Simulation summary

Calculations on an M-phase (P21/c) Hf0.5Zr0.5O2 (110) film with 8 layers of metal ions and vacuum on both sides (alternating Hf/Zr layers, coverage of 1 HF per 38 Å² surface cell on each side) with one-shot HSE06 on r2SCAN+rVV10 orbitals and geometries (remark: not checked against measurements; sensitive to the arrangement of H; the k-mesh can miss a band edge) yield an ionisation energy (face with the higher vacuum level) of 8.42 eV, an ionisation energy (face with the lower vacuum level) of 8.34 eV, an electron affinity (face with the higher vacuum level) of 2.84 eV, an electron affinity (face with the lower vacuum level) of 2.75 eV and a theoretical band gap (counting any surface states) of 5.58 eV.